Calculated properties

Within r²SCAN, ZrRuRhSn [F-43m] is found to have a calculated whole band gap of the insulating spin of 0.26 eV. PuSrI4 [#12] was studied in r²SCAN+rVV10, where its calculated whole band gap of the insulating spin equals 4.06 eV. Within r²SCAN, Ba2BiMgO6 [Fm-3m] is found to have a calculated whole band gap of the insulating spin of 2.08 eV. Within r²SCAN+rVV10, Bi$_5$ZnSr$_8$ [I$\bar{4}$] is found to have a calculated whole band gap of the insulating spin of 0.75 eV. Within r²SCAN+U, BaCo2SbF8 [P-1] is found to have a calculated whole band gap of the insulating spin of 3.18 eV. Within r²SCAN+U, Ca4Mn3SbO12 [P-1] is found to have a calculated whole band gap of the insulating spin of 2.74 eV. Within r²SCAN+rVV10, PtCs$_5$As$_2$ [P6$_3$/mmc] is found to have a calculated whole band gap of the insulating spin of 0.32 eV. Np$_3$ScRb$_2$O$_{12}$ [R$\bar{3}$m] was studied in r²SCAN, where its calculated whole band gap of the insulating spin equals 1.37 eV.